Simulation summary

## (110)-oriented alpha-iron surface, slab thickness = 7.9 Å
r2SCAN meta-GGA results
work function: 5.01 eV
observed: work function = 5 eV (single crystal, (110) face)

## PtBi2 [I4/mmm], (100) surface, 6.8 Å film
GGA-PBE results
work function: 4.26 eV

## Pd5PtGe3 [Amm2], (010) surface, 11.5 Å film
vdW-DF-cx results
work function: 4.61 eV

## Mg3Sc, film with its surfaces parallel to the (111) planes, ca. 8 Å thick, outermost magnesium exchanged for aluminum
GGA-PBEsol results
work function: 3.97 eV